| Crystal | Space group | Functional | Electron effective mass mn* (density of states) [m0] | Effective conduction band density of states (300 K) [cm^-3] | E_CB2 − E_CB1 [eV] | Hole effective mass mh* [m0] | Hole DOS effective mass [m0] | Valence band effective density of states Nv at 300 K [cm^-3] |
|---|---|---|---|---|---|---|---|---|
| orthorhombic HfSnTe3 | Pnma | r²SCAN+rVV10 | 2.3 | 8.8e+19 | 0.00 | 0.98 | 1.4 | 4.4e+19 |